Simulation summary

Calculations on a Ga atom (bonded to 4 O; 3.96 Å from the defect) at interstitial H (charge -1; as H on metal; nearest metals In at 1.8 Å, In at 1.9 Å, Zn at 2.6 Å, Ga at 2.8 Å and In at 3.4 Å) in InGaZnO₄ in a low-density amorphous state at 5.24 g/cm³ with r²SCAN (remark: not checked against measurements; a learned potential made the glass; usually not the lowest form at this charge; includes a lasting rearrangement of the glass; without the cell's charged background, about 0.2 eV higher per unit of positive charge; with the core hole its sign may differ) yield an initial-state Ga 1s core-level binding energy shift relative to the Ga average in the defect-free film of -0.42 eV and an initial-state ΔBE(Ga 1s) vs. the same atom without the defect of -0.08 eV.

With harmonic transition-state theory on RPBE//rev-vdW-DF2, we obtain for the reaction Ru(CH2CHCHCH2)(PhEt)* + O* → Ru(cyclo[C(CHCH3)CHCHCHCHCH])(CH2CHCHCH2)* + OH* on Ru(0001) (PhEt: ethylbenzene) (remark: the barrier may be too low, as DFT didn't follow the whole path) a log10 of the forward rate constant in site⁻¹ s⁻¹ at 200 °C and unit coverages of -1.2, a log10 of the forward rate constant in site⁻¹ s⁻¹ at 300 °C and unit coverages of 1.3, a log10 of the forward rate constant in site⁻¹ s⁻¹ at 400 °C and unit coverages of 3.1 and a log10 of the site-normalized backward rate constant in s⁻¹ at unit coverages, 300 °C of 0.7.

Calculations on the band of the O-H stretch of hydrogen-bonded OH bonded to Si (the lower in wavenumber of 2 such; one mode per cell) at the reacting site before the step O-H* + O-SiCl3* → (O)2SiCl2* + HCl (earlier: SiCl4 binds at O-H and loses Cl as HCl) on a-SiO₂ surface at a coverage of 4.1 OH/nm² (cell area 1.5 nm²) with PBEsol (remark: not checked against measurements; one small patch, and a learned potential made the glass; rough, from few k-points) yield an integrated IR absorption intensity per cell, summed over both in-plane polarisations of 2100 km/mol.

Calculations on HfO₂ in the polar orthorhombic Pca2_1 phase (σ_ij = 0 for all components) with r²SCAN (remark: not checked against measurements) yield an ε_∞ (mean) of 4.71.

Calculations on Ti(OiPr)4 adsorbed on amorphous Al2O3 with 7.2 OH per nm² (molecularly adsorbed at 0.45 per nm²) with HSE06-D3//r2SCAN+rVV10 (remark: not checked against measurements; one small patch, and a learned potential made the glass; the surface is metastable, as it has a lower form; a bond of the surface opens) yield an E_slab+ads − E_slab − E_ads,free of -2.16 eV.

With r2SCAN+rVV10, we obtain for the etch step (*Si)2(*SiH)SiF + HF(g) + H2O(g) → (*Si)2SiF2 + *SiH2 + H2O(g) (HF breaking the Si-Si dimer bond, with H2O as the proton's relay; doped with As; As in place of a subsurface Si, two bonds from the site) on H/Si(100)-(2×1) with H-Si-Si-H dimers (1.18 nm² surface cell) (remark: a state is metallic, and so sensitive to the k-mesh; the saddle covers only part of the step) a Δμ_⊥ per cell (initial surface → TS, outward positive) of 0.45 e Å, a net charge on the reacting F atom at the transition state from Hirshfeld population analysis of -0.16 e and a net charge on the reacting O atom at the transition state from Hirshfeld population analysis of -0.08 e.

Calculations on the reaction HfCp(NMe2)3 → C11H22HfN3* + H* (by C-H scission, on the surface's metal atoms; HfCp(NMe2)3 = (cyclopentadienyl)tris(dimethylamido)hafnium) on W(110) surface covered by half a monolayer of oxygen on triply coordinated sites in a (2×1) pattern (1.13 nm² supercell) with RPBE//r2SCAN+rVV10 (remark: r2SCAN+rVV10 missed its lab check on barriers; crowded by its periodic images) yield an activation barrier relative to the adsorbed state of 1.46 eV and a transition-state energy referenced to the reactants at infinite separation of 3.45 eV.

With LAK + Landauer transport, we obtain for the junction with 4 monolayers of bcc W(110) between two fcc Rh(111) electrodes (stack listed bottom to top, 6:5:6 surface unit cells, maximum strain 2.6%, twist between close-packed rows of successive crystals 19° then 19°, leads twinned) (remark: the same calculation in r2SCAN missed its lab check on sharp joins of pure metals; an idealized interface) a specific resistance of 2.23 fΩ m², a 1 − T̄ (T̄ = mean electron transmission probability) of 83.4 % and an area-normalised Landauer conductance, G/A of 0.3747 ×10¹⁵ S/m².

With ωB97M-V//ωB97X-D3(BJ), we obtain for the gas-phase oxidative addition RhCp + H2O → RhHCp(OH) a singlet-path transmission coefficient κ (Eckart tunneling, highest TS, 100 °C) of 2.8, a singlet-path transmission coefficient κ (Eckart tunneling, highest TS, 200 °C) of 1.8, a singlet-path transmission coefficient κ (Eckart tunneling, highest TS, 300 °C) of 1.5 and a singlet-path transmission coefficient κ (Eckart tunneling, highest TS, 400 °C) of 1.3.